Calculated properties

An O atom (bonded to 4 In; 3.41 Å from the defect) at interstitial H (charge +1; as a hydroxyl; nearest metals In at 2.6 Å, In at 2.6 Å, In at 2.9 Å, Ga at 3.1 Å and In at 3.1 Å) in a-InGaZnO<sub>4</sub> (low density, 5.24 g/cc) was studied in LAK on r²SCAN geometries (remark: such values missed their lab check; a learned potential made the glass), where its nuclear quadrupole coupling constant C_Q of ¹⁷O equals -2.09 MHz.